Simulation summary

With r2SCAN shifted to the HSE06 gap, we obtain for K3YSb2O6 in P-3m1 a long-wavelength refractive index of 1.85, an ion-clamped dielectric constant of 3.42, an index of refraction n for 589 nm light of 1.90, a long-wavelength birefringence of 0.077, a Δn at 589 nm of 0.096 and an Abbe number (νd) of 21.
With HSE06 hybrid DFT, we obtain for rhombohedral Sc2CS in R-3m, rhombohedral a theoretical lowest direct bandgap of 1.11 eV, a theoretical electronic band gap Eg with SOC included of 0.20 eV and a theoretical SOC-corrected minimum direct gap of 1.11 eV.
With r2SCAN+rVV10 shifted to the HSE06 gap, we obtain for cubic PuNaCs2Br6 in Fm-3m, cubic a long-wavelength refractive index of 1.68, an ion-clamped dielectric constant of 2.83, an index of refraction n for 589 nm light of 1.71, an Abbe number (νd) of 45, a photon energy hν at the 1 per micron onset of direct absorption of 4.12 eV and a theoretical absorption onset relative to the band gap of 0.58 eV.
With r2SCAN+U+rVV10, we obtain for FrBiMnCl6 in P312 a 300 K effective density of valence-band states NV of 6.2e+20 cm⁻³, a VB1–VB2 splitting in the spin channel of the VBM of 0.00 eV and an absolute VBM↑–VBM↓ separation of 0.36 eV.